Formula; Space group; System; Theory; Remark; Result
isolated K⁰–Sc⁰ atom pair; -; lowest state found, classical two-body scattering using the repulsive portion of V(R), COM collision energy; scalar-relativistic ωB97M-V; not checked against measurements; "diffusion cross-section Q⁽¹⁾ at E = 100 eV 3.62 Å²; diffusion cross-section Q⁽¹⁾ at E = 300 eV 2.01 Å²; diffusion cross-section Q⁽¹⁾ at E = 1000 eV 0.956 Å²; diffusion cross-section Q⁽¹⁾ at E = 3000 eV 0.426 Å²"
bare TiN(100) surface; -; "O atom (bonded to C and Hf, and to Ti of the surface; one of 4 alike) of intact adsorbed Hf(OMe)4, surface concentration Γ = 0.86 nm⁻²"; PBEsol ΔSCF on r2SCAN+rVV10 geometries; "its lab check passed, but had no case like this; the hole is probably overscreened in this small cell"; O 1s core-level binding energy relative to EF (calibrated against one experimental peak) 532.49 eV
underdense amorphous InGaZnO4 of density 4.75 g/cm³; -; "In atom (with a share of the trapped electrons; neighbours O at 2.14, 2.14 and 2.18 Å; nearest metal In at 2.96 Å; 1.87 Å from the defect) at an O vacancy (charge 0; the missing O was bonded to 3 In; nearest metals In at 1.9 Å, In at 2.0 Å, In at 3.0 Å, Zn at 3.3 Å and In at 3.6 Å)"; DFT-r2SCAN; "such values missed their lab check, which had only other elements; a learned potential made the glass"; "C_Q(¹¹⁵In) 119 MHz; ηQ 0.71"
adsorbed SiI4 on amorphous HfO2 at an OH coverage of 6.7 groups per nm²; -; molecularly adsorbed at 0.84 per nm²; rev-vdW-DF2//r2SCAN+rVV10; "not checked against measurements; one small patch, and a learned potential made the glass; at best metastable, as a reacted form is lower in r2SCAN+rVV10"; adsorption energy, defined as E(adsorbate/surface) − E(surface) − E(free adsorbate) -1.18 eV
amorphous In-Ga-Zn oxide (In:Ga:Zn = 3:1:2); -; "O atom (bonded to 3 In; 2.88 Å from the defect) at an O vacancy (charge 0; the missing O was bonded to 2 In, 1 Ga and 1 Zn; nearest metals Ga at 1.5 Å, In at 1.9 Å, Zn at 2.0 Å, In at 2.6 Å and Ga at 3.0 Å)"; LAK on r2SCAN geometries; "such values missed their lab check; a learned potential made the glass"; ¹⁷O quadrupolar coupling constant C_Q 3.23 MHz
HfZrO4; Pc; interstitial K, an ordered alloy, in the lowest form on its migration path; DFT-HSE06; "a rival form or path lies close; not checked against measurements"; "lowest principal value of the force dipole tensor at defect charge q = +1, Fermi level at the top of the valence band (positive when it dilates the crystal) 15.0 eV; P2 (principal elastic dipole components ordered P1 ≤ P2 ≤ P3, positive = expansive), q = +1, EF = E_VBM 26.8 eV; largest principal value of the elastic dipole tensor in charge state +1 with the Fermi level at the VBM (positive for lattice expansion) 34.9 eV"
amorphous SiO2 surface with an OH density of 4.1 nm⁻²; -; "reaction Mo(cht)(CO)3 → Mo(cht)(CO)2* + CO (Mo(cht)(CO)3 = tricarbonyl(cycloheptatriene)molybdenum) at a full inhibitor layer of (dimethylamino)trimethylsilane (bound by SiMe3(NMe2) + H* → SiC3H9* + C2H7N; 2.8 per nm²), 1.45 nm² supercell, gas pressure 10 Pa"; transition-state theory on optB88-vdW//r2SCAN+rVV10; "not checked against measurements; a spectator ligand has slipped on or left its metal; from a constrained structure, not a true saddle; one patch of a glass that a learned potential made; the slab has a lower form; with estimated vibrations"; base-10 logarithm of the unimolecular rate constant from the adsorbed state in s⁻¹ at 250 °C -16.0
gas-phase dissociative electron attachment e⁻ + BMe(NMe2)2 → B(NMe2)2 + CH3⁻; -; -; r2SCAN-D4//ωB97X-D3(BJ); not checked against measurements; Eth (thermochemical, 0 K) 4.04 eV
a-InGaZnO (In:Ga:Zn = 3:2:1); -; "O atom (bonded to 2 Ga and 2 Zn; 3.43 Å from the defect) at interstitial H (charge -1; as H on metal; nearest metals In at 1.7 Å, Zn at 2.8 Å, In at 3.1 Å, Ga at 3.2 Å and Ga at 3.2 Å)"; HSE06 on r2SCAN geometries; "such values missed their lab check; a learned potential made the glass; usually not the lowest form at this charge"; ¹⁷O quadrupolar coupling constant C_Q -3.41 MHz
cyclo[C(CH2)CHCHCHCH](ads) + O(ads) → cyclo[C(CH)CHCHCHCH](ads) + OH(ads) on Ru(0001); -; -; RPBE//rev-vdW-DF2; -; energy barrier measured from the isolated adsorbed reactants 1.87 eV
neutral Si atom interacting with a second neutral Si atom in vacuum; -; pair energy minus the sum of the isolated-atom energies, lowest state found; scalar-relativistic r2SCAN; not checked against measurements; "pair interaction energy at an interatomic distance of 0.4 Å 956.9 eV; pair interaction energy at an interatomic distance of 0.45 Å 741.6 eV; pair interaction energy at an interatomic distance of 0.5 Å 551.9 eV; pair interaction energy at an interatomic distance of 0.6 Å 310.0 eV; pair interaction energy at an interatomic distance of 0.7 Å 184.2 eV; pair interaction energy at an interatomic distance of 0.8 Å 115.7 eV"
diamond (C); -; Nb_C defect, -1 charge state with 2 unpaired e⁻, excluding scattering by free carriers; HSE06 (partly with r2SCAN force constants) + T-matrix and Boltzmann transport; "the same calculation in r2SCAN missed its lab check on dopants that give free carriers; leaves out scattering by the defect's spin or reorientation; rough, as it's largely extrapolated to long waves; from a small supercell, whose images affect the defect strongly"; lattice thermal conductivity κL (300 K, 1e21 defects/cm³) 123 W m⁻¹ K⁻¹
Mg substituting for Ru at the Σ3 (112)[1-10] symmetric tilt grain boundary in CsCl-type RuAl; -; 2.29 solute atoms per nm²; DFT-r2SCAN; the solute changed the boundary's structure; "shortest magnesium-ruthenium distance 2.59 Å; shortest magnesium-aluminum distance 2.66 Å; Bader charge of the Mg solute 1.58 e; change in grain boundary normal expansion with respect to the clean boundary 0.05 Å"
La2O3; P-3m1; A-type structure, in shear on (0001) along [-12-10], other stresses relaxed; DFT-r2SCAN; "the structure may change to another form before the highest stress; the indices depend on the axes' setting, which may be turned 180° about c from the usual one"; "strain energy at 24.5% shear strain 87.4 meV per atom; strain energy at 28% shear strain 104.6 meV per atom; strain energy at 31.5% shear strain 122.2 meV per atom; strain energy at 35% shear strain 140.3 meV per atom; strain energy at 38.5% shear strain 159.2 meV per atom; strain energy at 42% shear strain 179.0 meV per atom"
gas-phase reaction SeH(hmds) → Se + SiMe3(NHSiMe3); -; hmds: bis(trimethylsilyl)amido; transition-state theory on ωB97M(2)//PBE0-D3(BJ); "not checked against measurements; the products need a change of spin"; "log10 of the high-pressure-limit rate constant in s⁻¹ at 200 °C -2.7; log10 of the high-pressure-limit rate constant in s⁻¹ at 300 °C 0.0; log10 of the high-pressure-limit rate constant in s⁻¹ at 400 °C 1.9"
amorphous Ga2O3; -; "Ga atom (bonded to 4 O; to 5 O without the defect; 2.47 Å from the defect) at interstitial H (charge +1; as a hydroxyl; nearest metals Ga at 2.4 Å, Ga at 2.5 Å, Ga at 2.5 Å, Ga at 2.7 Å and Ga at 2.8 Å)"; DFT-r2SCAN; "such values missed their lab check; a learned potential made the glass"; "C_Q(⁷¹Ga) 12.0 MHz; ηQ 0.39"